DFT results

With RPBE + harmonic transition-state theory on rescaled r2SCAN geometries and vibrations, we obtain for sulfur interstitial migration in tetragonal RuO2 [P42/mnm, No. 136] (fastest diffusion direction, nearly isotropic, p(S2) = 1 bar, assuming a dilute solution and no compound formation) (remark: not checked against measurements; run without spin, though r2SCAN would give the crystal moments; a lower path may have been missed) a log10 P (permeability in atoms/m/s, T = 100 °C) of -44.0, a log10 P (permeability in atoms/m/s, T = 400 °C) of -16.8 and a log10 P (permeability in atoms/m/s, T = 800 °C) of -4.1.
With HSE06//r2SCAN+rVV10, we obtain for the reaction HCl(g) → HCl(surface, split or whole) on OH-terminated MgO(111) (initial bridging hydroxyl density 13.1 nm⁻²) with HCl adsorbed at a coverage of 1.1 nm⁻² (periodic surface cell, 0.92 nm² in area) (remark: not checked against measurements) a mean energy of reaction for building up this coverage from zero of -0.92 eV.